crystal; symmetry; system; functional; first-inflection energy of the nitrogen K absorption edge with a full 1s core hole [eV]; full-core-hole first-peak position in N 1s XAS [eV]; N K-edge XANES first-peak cross section (full core hole) [Mb]; position of the most intense feature in the nitrogen K-edge spectrum calculated with a full 1s hole [eV]
rhombohedral Al(NH3)Br3; R3m; element: N, hole: whole; r²SCAN, with a whole hole; 403.9; 404.5; 5.446; 404.5